Cu2SO4 in Fddd, holes by HSE06+SOC -> S (300 K, doping 1e+18 cm⁻³) 732 uV/K, S (300 K, doping 1e+19 cm⁻³) 534 uV/K, S (300 K, doping 1e+20 cm⁻³) 336 uV/K, S (300 K, doping 1e+21 cm⁻³) 145 uV/K
Li₇TaO₆ in R3 by r2SCAN meta-GGA -> RMS displacement per Cartesian direction of Li atoms at 0 K 7.9 pm, RMS displacement per Cartesian direction of Li atoms at room temperature 10.4 pm, RMS displacement per Cartesian direction of O atoms at 0 K 5.5 pm, RMS displacement per Cartesian direction of O atoms at room temperature 7.8 pm, RMS displacement per Cartesian direction of Ta atoms at 0 K 2.8 pm, RMS displacement per Cartesian direction of Ta atoms at room temperature 5.9 pm
MgZn₃F₈ in Cm by r2SCAN meta-GGA -> V/N 13.2 Å^3/atom
MnV₃S₈ in P6₃mc by r2SCAN meta-GGA -> square root of the per-axis mean-square displacement (MSD) of Mn at 298 K 0.084 Å, square root of the per-axis mean-square displacement (MSD) of V at 298 K 0.090 Å, square root of the per-axis mean-square displacement (MSD) of S at 298 K 0.089 Å